AgGa8Al5 (space group I-4); r²SCAN; reflectance (450 nm) 80 %; reflectance (550 nm) 79 %; reflectance (633 nm) 78 %; reflectance (650 nm) 78 %
Y2IrAu (space group Fm-3m); r²SCAN; reflectance (450 nm) 38 %; reflectance (550 nm) 40 %; reflectance (633 nm) 44 %; reflectance (650 nm) 44 %
Sc3Ni4Sn2 (space group P-3m1); r²SCAN; reflectance (450 nm) 45 %; reflectance (550 nm) 42 %; reflectance (633 nm) 48 %; reflectance (650 nm) 49 %
Rh2Ti4S9 (space group P-3c1); r²SCAN; reflectance (450 nm) 35 %; reflectance (550 nm) 37 %; reflectance (633 nm) 43 %; reflectance (650 nm) 45 %
La2Pd4Zn3Ge (space group P-4m2); r²SCAN; reflectance (450 nm) 45 %; reflectance (550 nm) 59 %; reflectance (633 nm) 60 %; reflectance (650 nm) 61 %
PrCr2Al20 (space group Fd-3m); r²SCAN; reflectance (450 nm) 65 %; reflectance (550 nm) 70 %; reflectance (633 nm) 72 %; reflectance (650 nm) 72 %
Sc4ZrCo5 (space group P4/mmm); r²SCAN; reflectance (450 nm) 51 %; reflectance (550 nm) 47 %; reflectance (633 nm) 44 %; reflectance (650 nm) 44 %
LaFe2Ge2 (space group I4/mmm); r²SCAN; reflectance (450 nm) 42 %; reflectance (550 nm) 47 %; reflectance (633 nm) 45 %; reflectance (650 nm) 46 %
Mg3AgGa12 (space group P4/mmm); r²SCAN; reflectance (450 nm) 85 %; reflectance (550 nm) 86 %; reflectance (633 nm) 89 %; reflectance (650 nm) 90 %
IrGa (space group P213); r²SCAN; reflectance (450 nm) 43 %; reflectance (550 nm) 48 %; reflectance (633 nm) 51 %; reflectance (650 nm) 52 %
CaNi4P2 (space group P42/mnm); r²SCAN; reflectance (450 nm) 46 %; reflectance (550 nm) 51 %; reflectance (633 nm) 55 %; reflectance (650 nm) 56 %
platinum diarsenide (space group Pnnm); r²SCAN; reflectance (450 nm) 52 %; reflectance (550 nm) 52 %; reflectance (633 nm) 51 %; reflectance (650 nm) 51 %